Computed values

[r²SCAN+U+rVV10] Bi2Co2O5 [Pc]: E_f = -1.23 eV atom⁻¹
[r2SCAN] GdBiO3 [P63/mmc, No. 194]: E_f = -2.34 eV atom⁻¹
[r2SCAN] FeNi2Au [Cmcm]: E_f = -0.07 eV atom⁻¹
[r2SCAN] Nb11Tc7O52 [P3, No. 143]: E_f = -2.20 eV atom⁻¹
[r²SCAN+U] Ti5ReO12 [P2/c, No. 13]: E_f = -2.98 eV atom⁻¹
[r²SCAN+rVV10] Al2MoO6 [P21/c, No. 14]: E_f = -2.79 eV atom⁻¹
[r2SCAN] Ga2ZrO3 [P21/c, No. 14]: E_f = -2.36 eV atom⁻¹
[r2SCAN] Ti2V5Al [P4/mmm, No. 123]: E_f = -0.17 eV atom⁻¹
[r²SCAN+U] Mn2FeRuO6 [R3, No. 146]: E_f = -1.68 eV atom⁻¹
[r²SCAN+rVV10] GeSb2Se6 [P2, No. 3], no spin: E_f = -0.21 eV atom⁻¹
[r²SCAN+rVV10] Ag2Ta2Se5 [P21/m]: E_f = -0.59 eV atom⁻¹
[HSEsol] In3MoO6 [R3, No. 146]: E_f = -1.65 eV atom⁻¹
[r²SCAN+rVV10] NiBTe3 [P-3, No. 147]: E_f = -0.03 eV atom⁻¹
[r2SCAN] Li4Y3SbF16 [P-4, No. 81]: E_f = -3.70 eV atom⁻¹
[r²SCAN+U] Cu2V2O7 (copper pyrovanadate) [Fdd2, No. 43]: E_f = -1.78 eV atom⁻¹
[r²SCAN+rVV10] PtHfTeSe6 [P21/m, No. 11]: E_f = -0.65 eV atom⁻¹